Computed values

hydroxylated (0001) surface of α-Al2O3 with a bridging OH density of 15.3 nm⁻², Al atom (in AlBr2; bonded to 2 Br, and to 3 O of the surface) of the adsorbed product of the step O-H* + AlBr3 → O-AlBr2* + HBr, surface coverage 0.73 nm⁻² by HSE06 ΔSCF on r²SCAN+rVV10 geometries (remark: not checked against measurements; the product may have lower forms) -> aluminum 2p3/2 core-electron binding energy shift (ΔCEBE) from Al bonded to 3 Br in gaseous AlBr3 -3.70 eV
AlN(0001) with 75% F coverage relative to the top-layer Al sites, surface Al atom (bonded to 3 N, and to S of the adsorbate; 1.8 Å below the adsorbate-free surface's top heavy atom) beside intact adsorbed EtSH, surface coverage 1.00 nm⁻² by r²SCAN ΔSCF on r²SCAN+rVV10 geometries (remark: its lab check passed, but had no case like this; the slab has an unscreened polarization field; the slab's own field lowers the top's lines by roughly 0.55 eV against the substrate's; a bond of the surface opens) -> EB(Al 2p3/2) − EB(substrate Al 2p3/2) 0.03 eV, initial-state part of BE(Al 2p3/2) − BE(substrate Al 2p3/2) 0.02 eV